First-principles data

When the (0001) surface of Bi2GeS4 (R-3m) (ending in S over Bi, from the bulk band edges) is calculated with r2SCAN+rVV10, the electron affinity is 5.13 eV.

In experiments on SrTiO3 (Pm-3m), the electron affinity is 3.9 eV. When the SrTiO3(10-11) surface (R-3c, no. 167) (outermost layer half a plane of SrO, subsurface O, from the bulk band edges) is calculated with DFT-r2SCAN, the electron affinity is 3.88 eV.

When the α-La2WO6(010) surface (outermost layer O, subsurface 2 O, from the bulk band edges) is calculated with DFT-r2SCAN, the electron affinity is 3.23 eV.

We ran DFT-r2SCAN on the (010) surface of orthorhombic LaYO3 (Pnma) (ending in half a plane of LaO over O, from the bulk band edges) and found that its electron affinity is -1.05 eV.

When the Ba3Zn6Si4TeO20(010) surface (C2/m, no. 12) (outermost layer Zn, subsurface 2 O, from the bulk band edges) is calculated with DFT-HSE06, the electron affinity is 1.58 eV.

When the Cu4NiSi2S7(102) surface (P1, no. 1) (outermost layer 1.5 Cu (out of Cu4NiSi2), subsurface 7 S, from the bulk band edges) is calculated with DFT-r2SCAN, the electron affinity is 5.19 eV.

When the ordered CaSe0.8S0.2(001) surface (Immm, no. 71) (outermost layer half a plane of CaSe, subsurface CaSe and CaS, from the bulk band edges) is calculated with r2SCAN+rVV10, the electron affinity is 2.55 eV.

We ran r2SCAN+U on the (110) facet of Ni3Mo2O8(TeO3) (C2/m, no. 12) (outermost layer O, subsurface Ni, O (out of MoO2), MoO (out of MoO2), O and O, from the bulk band edges) and found that its electron affinity is 3.74 eV.

We ran DFT-HSE06 on the Ba3Si4P6(10-1) surface (P21/m, no. 11) (outermost layer half a plane of Ba, subsurface Si, from the bulk band edges) and found that its electron affinity is 1.86 eV.

When the SrAs2O6(10-12) surface (P63/mcm, no. 193) (outermost layer 2 O, subsurface As, from the bulk band edges) is calculated with DFT-r2SCAN, the electron affinity is 3.53 eV.

We ran r2SCAN+U on the Ba3NiSb2O9(10-11) surface (P63/mmc, no. 194) (outermost layer BaO, subsurface half a plane of Ni and BaO, from the bulk band edges) and found that its electron affinity is 1.28 eV.

When the Cu3NbSeS3(10-11) surface (R3m, no. 160) (outermost layer half a plane of Cu, subsurface 2 S, from the bulk band edges) is calculated with DFT-r2SCAN, the electron affinity is 3.01 eV.